titanium disilicide [Cmcm], one extra Cd atom, kick-out configuration on an Si site by r2SCAN → μ(Cd) 0 μ_B, Ω_rel 28.3 Å^3, shortest Cd-Si interatomic distance 2.50 Å, shortest Cd-Ti interatomic distance 2.75 Å